Computed values

Formula & Space group & Functional & Hole eff. mass (ab plane) [m_e] & c-axis hole mass m$_{h}$,c [m_e] \\
\hline
Mg2ZnCl6 & P-31m & r2SCAN+rVV10 & 3.4 & 2.1 \\